DFT results

Q: What does r2SCAN meta-GGA give for σ-V₂Co?
A: The formation energy from the elements is -0.13 eV per atom.

Task: estimate the r2SCAN meta-GGA result for CaSn₅ (P6/mmm).
Answer: formation energy from the elements -0.15 eV per atom

Q: What does r²SCAN+U give for Sr3La2Co4FeO15 (P1)?
A: The formation energy from the elements is -2.23 eV per atom.

Q: What does r2SCAN meta-GGA give for Ca₄In₃Sn (P4/mmm)?
A: The formation energy from the elements is -0.60 eV per atom.